DFT results

At the r²SCAN level, Li8La4TiNb7O28 [Pm] shows a crystallographic density Dx of 5.16 g cm⁻³, an energy relative to competing phases of 32 meV per atom, a cohesive energy of 6.31 eV atom⁻¹ and a density of states at the Fermi level of 0.09 per eV per atom.

At the r²SCAN+rVV10 level, MgSc2S4 (magnesium scandium sulfide) [Fd-3m] shows a crystallographic density Dx of 2.68 g cm⁻³, an energy relative to competing phases of -6 meV per atom and a cohesive energy of 5.29 eV atom⁻¹.